Calculated properties

monoclinic Cu3GeO5 (P2/c) by r2SCAN → largest atom-resolved magnetic moment 0.64 Bohr magnetons, net magnetization 0.00 T, energy of the lowest non-ferromagnetic order relative to the ferromagnetic state -34 meV per magnetic atom
tetragonal BCr by r2SCAN → computed energy gap 0.00 eV; vs experiment: BCr (orthorhombic, Bf type, Cmcm): band gap = 0 eV (metallic, no gap)
hexagonal Ge2N4Ti (P63/mmc) by r2SCAN → computed energy gap 1.19 eV
rhombohedral BeF7LiTi (R3) by r2SCAN+U → total magnetic moment per atom 0.00 μ_B/atom
monoclinic Mn2Te5Y2 (C2/m) by r2SCAN+rVV10 → cell volume per atom 30.2 A^3/atom
monoclinic Ba3GaN4Ti (C2) by r2SCAN → cell volume per atom 20.2 A^3/atom
orthorhombic CaI2 (Pbcn) by r2SCAN → total magnetic moment per atom 0.00 μ_B/atom
MnCo3Ga8 (P4/mmm), (100) surface by r2SCAN → surface energy 1.23 J/m2
PtSiSb2 (Pca21) by r2SCAN+rVV10 → cell volume per atom 21.9 A^3/atom
CoSn2O2F3 (C2/m) by r2SCAN+U+rVV10 → computed energy gap 0.00 eV
tetragonal BiGaMn2 (P4/nmm) by r2SCAN → magnetization μ_0M (r2SCAN) 0.00 T
orthorhombic B6CeCoCr (Imm2) by r2SCAN (remark: the magnetic order is undecided) → total magnetic moment per atom 0.00 μ_B/atom